DFT results

[r²SCAN+rVV10] ZrO2:Al,Cl (P21/c monoclinic) with 3.12% cation-site Al and 1.56% anion-site Cl, stress-free, one quasi-random Zr31AlO63Cl cell: monoclinic cell angle = 99.1 deg, volume per cation site = 35.26 Å³
[ωB97X-D3(BJ)] gaseous MoF5(NiPr2)⁻, doublet, anion of: (diisopropylamido)pentafluoromolybdenum: highest Hirshfeld spin population among the fluorine atoms = 0.05, Hirshfeld spin population on the diisopropylamido ligand = -0.02